Calculated properties

Compound, Symmetry, System, Functional, Remark, Result
Ru(acac)2(CO)2(ads) → Ru(CH3C(O)CHC(CH2)O)(acac)(CO)2(ads) + H(ads) on B-precovered Ru(0001) (23.9 B/nm²), -, "1.59 nm² cell, acac: acetylacetonate", harmonic transition-state theory on rev-vdW-DF2, "this method missed its lab check on clean surfaces' barriers; the surface itself rearranges; the search may have missed a lower arrangement of the layer; may be too fast, as any rise to the separated fragments isn't counted", "200 °C forward rate constant, log10(k/s⁻¹) 0.4; 300 °C forward rate constant, log10(k/s⁻¹) 2.5; 400 °C forward rate constant, log10(k/s⁻¹) 3.9; log10 of the reactive sticking coefficient at 300 °C -2.1"
HfO2/SiO2 on (001) Si0.5Ge0.5 coherently strained to silicon, -, "added P atom (bonded to 1 O at 1.66 Å, 1 Si at 2.29 Å and 1 Ge at 2.34 Å; 0.5 Å into the Si0.5Ge0.5 from the Si0.5Ge0.5/SiO2 interface at the channel's upper face) at a Si dangling bond (backed by one Ge, one O and one Si) with P in place of the Si (charge 0; 0.5 Å into the Si0.5Ge0.5 from the Si0.5Ge0.5/SiO2 interface at the channel's upper face) in a stack", DFT-HSE06, one small model of the interface; the alloy is an ordered stand-in, "q_P (IAO, ground state) 0.36 e"
β-Si3N4(0001) surface with 6.0 NH2 and 6.0 NH groups per nm², -, "etch step (*N)SiF3 + ClF3(g) → *N(ClF2) + SiF4(g) (ClF3 breaking the last Si-N back bond; once the site has reacted with 2 HF), 1.50 nm² slab cell", HSE06-D3(BJ)//r2SCAN+rVV10, not checked against measurements, "E_rxn, isolated reactants to isolated products -2.26 eV"
monoclinic ordered Sc0.125Al0.875N, Cm, "Ar interstitial defect, ordered alloy", DFT-r2SCAN, the guest may have taken a host atom's site; this charge state isn't settled, Ar–Al nearest-neighbour bond length for charge +4 2.50 Å
silicon-doped GaAlAs2 (P-4m2) containing 6.8×10²⁰ cm⁻³ of substitutional Si_Ga (6.25% of that sublattice), -, "periodically doped ordered alloy, neutral impurities, r2SCAN cell parameters from before doping, excluding SOC", LAK on r2SCAN geometries, the same calculation in HSE06 missed its lab check, "calculated electron-induced band gap change in the pristine host (jellium model, equal carrier density) -0.003 eV"
amorphous In-Zn oxide (In:Zn = 5:1), -, "O atom (bonded to 4 In; 3.26 Å from the defect) at an O vacancy (charge 0; the missing O was bonded to 3 In; nearest metals In at 1.6 Å, In at 1.9 Å, In at 2.1 Å, In at 3.6 Å and In at 3.6 Å)", HSE06 on r2SCAN geometries, such values missed their lab check; a learned potential made the glass, nuclear quadrupole coupling constant C_Q of ¹⁷O 1.77 MHz
a-SiO2 terminated by OH at an areal density of 4.1 nm⁻², -, "band of the torsion of CH3 bonded to C (mixed with the Hf-N stretch of N bonded to two C and Hf; one mode per cell) at the reacting site before the step (O)2Hf(NEtMe)2* + H2O → (O)2Hf(NEtMe)(OH)* + HNEtMe (earlier: Hf(NEtMe)4 binds at O-H and loses NEtMe as HNEtMe, then the grafted group loses NEtMe as HNEtMe to another O-H), 1.5 nm² per periodic cell", r2SCAN+rVV10, "one small patch, and a learned potential made the glass; less sure, as it couples to atoms that were held", contribution of the assigned motion to the band 44 %
monoclinic HfO2(001) slab supported on non-crystalline SiO2, -, Si atom (bonded to 4 O at 1.61 to 1.63 Å; 2.3 Å from the defect's centre; 4.2 Å into the amorphous SiO2 from the interface) at an O vacancy (charge +2; 6.2 Å into the amorphous SiO2 from the interface) in a stack, HSE06 ΔSCF, atoms' shifts narrowly missed their lab check; one small model of the interface; includes a wider rearrangement of the stack; not converged with the cell's size; the frozen core made Si's shifts 12% too large in test molecules, "Si 2p core-electron binding energy shift (ΔCEBE), zeroed at the interior average of the amorphous SiO2 film without the defect 0.41 eV"
gaseous ethanethiol (EtSH), -, "S atom (bonded to H and C), isolated molecular species", CCSD(T) with a fixed core hole on r2SCAN+rVV10 geometries, -, S 2p3/2 BE shift from S with 2 bonded H neighbors in H2S vapor -0.94 eV
trigonal diniobium nitride, P-31m, In at the Nb position, DFT-r2SCAN, not checked against measurements, solution energy of In relative to bulk In and bulk Nb 2.87 eV
MgZn3Se4, P-43m, "Sr on Mg's site, an ordered alloy", r2SCAN with HSE06 band edges + a polaron self-interaction correction, may be too deep; a charge may not be stable; the host's gap may be too narrow, E(1+/0) - E_VBM 0.06 eV; E_CBM - E(1+/0) 2.58 eV
a regular Ge-Ge bond with added 2 F near the interface of nitrided GeO2 on Ge(001), -, 1.1 Å into the Ge from interface 2, HISS, one site in one model; not checked against measurements, "reaction energy ΔE for passivation with a reservoir of F2 molecules (Fermi level in the middle of the germanium band gap, negative when exothermic) -5.74 eV; passivation reaction energy (negative if exothermic) from 2 HF, releasing H2 (Fermi level at mid-gap of Ge) 0.34 eV"
fluorinated m-ZrO2(-111) with 18.0 F/nm², -, "top Zr atom (originally bonded to 6 F; already out on the surface, 6.4 Å from its lattice site) carrying 3 I (the surface has 3 F fewer), rebuilt surface, 1.33 nm² simulation cell", r2SCAN+rVV10, "the surface has many rebuilt forms, and lower ones may exist; the surface is metastable, as it has a lower form", "Bader charge q of the zirconium atom 2.29 e; overall QTAIM (Bader) charge of the ligands -1.47 e; Δz(Zr), outward positive 0.03 Å; shortest bond length between the Zr atom and the surface 2.19 Å; number of bonds anchoring the zirconium atom to the surface that remain 3"
O vacancy near the interface of SiO2 on Si3N4 (model 2), -, "a-SiO2 side, 4.2 Å from interface 1, site with 2 Si nearest neighbors", DFT-HSE06, one site in one model; one charge is only metastable; this method missed its lab check, "ε(+2/0) − E_VBM, a-Si3N4 -0.52 eV; conduction band minimum of amorphous Si3N4 minus the (+2/0) charge transition level 4.96 eV; ε(+2/0) − E_VBM, a-SiO2 2.18 eV; conduction band minimum of amorphous SiO2 minus the (+2/0) charge transition level 5.29 eV; ε(+1/0) − E_VBM, a-Si3N4 -2.25 eV; conduction band minimum of amorphous Si3N4 minus the (+1/0) charge transition level 6.70 eV"
reaction W((CH3)3CN)2(N(CH3)2)2(g) + CH3CH2OH(g) → W(s) + 2 CH3NCH2(g) + CH3CHO(g) + 2 CH3CN(g) + 4 CH4(g), -, -, rev-vdW-DF2, "this method missed its lab check, putting depositions too far uphill", "reaction energy (electronic) 3.80 eV; Gibbs reaction energy at 200 °C, all gases at 1 bar each -2.01 eV; Gibbs reaction energy at 300 °C, all gases at 1 bar each -3.07 eV; Gibbs reaction energy at 400 °C, all gases at 1 bar each -4.12 eV"
reaction of MoO2(CH3O)Br with CH3OH to form MoO2(CH3O)2 and HBr in the gas phase, -, -, ωB97M-V//ωB97X-D3(BJ), this method missed its lab check on activation energies, "enthalpy of activation at 298 K (singlet pathway, from separated reactants) 24.4 kJ/mol"
P substituted at the W position in non-crystalline WSi2, -, average over sites, DFT-r2SCAN, a learned potential made the glass, "Bader effective charge of P, positive for electron loss -1.24 e; volume of the Bader basin of P 17.6 Å³; μ(P) 0 μ_B; distance from P to its nearest neighbor 2.29 Å"
gas-phase dissociation PdCpH⁻ → PdCp + H⁻, -, -, ωB97M-V//ωB97X-D3(BJ), not checked against measurements; a structure keeps a stray imaginary mode, 0 K dissociation energy 3.15 eV
GaP (F-43m) with Si on 3.12% of the P sites (7.7×10²⁰ cm⁻³), -, "periodic array of neutral dopants, at the undoped r2SCAN lattice, no spin-orbit coupling", TASK on r2SCAN geometries, the same calculation in HSE06 missed its lab check, "optical hole mass with E_F shifted rigidly in the undoped host bands to give the same hole count 0.436 m_0; unscreened ħω_p (undoped host, rigid bands, same hole concentration) 1.56 eV"
amorphous In-Ga-Zn-O (In:Ga:Zn = 4:1:1), -, "O atom (bonded to 3 In and 1 Zn at 2.13 to 2.23 Å), quenched, defect-free, sample ID 5", r2SCAN with semicore states, such values missed their lab check; a learned potential made the glass, nuclear quadrupole coupling constant C_Q of ¹⁷O -2.39 MHz
zinc blende gallium phosphide, F-43m, "Si at the Ga position adjacent to N at the P position, charge -1, Cs symmetry, local vibrational mode: the highest of 8, shared by the defect's N and Si", HSE06 at r2SCAN's lattice, -, "ω_harm (64-site cell, 1 k-point) 829 1/cm"
an Al vacancy near the interface of pseudomorphic Al0.25Ga0.75N on GaN(0001), -, "1.6 Å into the Al0.25Ga0.75N from interface 1, the Ga face, (0001), of GaN against Al0.25Ga0.75N, at a site bonded to 4 N, Fermi level at the VBM of GaN, against fcc Al", DFT-r2SCAN, one site in one model; not checked against measurements, formation energy for a defect charge of 0 9.35 eV; formation energy for a defect charge of -1 10.32 eV; formation energy for a defect charge of -2 11.66 eV; formation energy for a defect charge of -3 13.32 eV
tetragonal zirconium silicate, I41/amd, "F at the O position, spin-polarized, total moment 0 μB at charge state +1 and 1 μB at charge state 0", DFT-HSE06, one charge is never the lowest (negative U); such values missed their lab check, "E(q = +1, R_eq of q = 0) − E(q = +1, R_eq of q = +1) 1.00 eV; Huang–Rhys factor for lattice relaxation after the charge-state change 0 → +1, evaluated in charge state +1 18; effective phonon frequency ħΩ for charge state +1 in the +1/0 configuration coordinate diagram 46 meV; effective phonon frequency ħΩ for charge state 0 in the +1/0 configuration coordinate diagram 43 meV; emission FWHM at 0 K for hole capture in charge state 0 0.58 eV"
pristine anatase TiO2(101), -, "Cl atom (bonded to 3 F, and to O of the surface) of intact adsorbed ClF3, adsorbed at a surface density of 0.86 × 10¹⁴ per cm²", r2SCAN on r2SCAN+rVV10 geometries, "at best metastable, as a reacted form is lower", Bader effective charge of chlorine in the ground state 1.17 e